DFT (r2SCAN) predicts that an interstitial Sb atom in a-SiC:H with 42% H (charge 0 e, most stable site in each amorphous cell, cell-averaged) (remark: the glass is a bond-switching model) has a net magnetic moment (spin) of 1 Bohr magnetons.